Computed values

1. initially bare amorphous HfO2, after replacing 5.0 O per nm² by S, 1.20 nm² cell: RPBE//r²SCAN+rVV10 (remark: a rebuilt layer, which a real surface needn't reach; one patch of a glass that a learned potential made) shift of the vacuum level from the unmodified surface (against the potential deep in the slab) 0.94 eV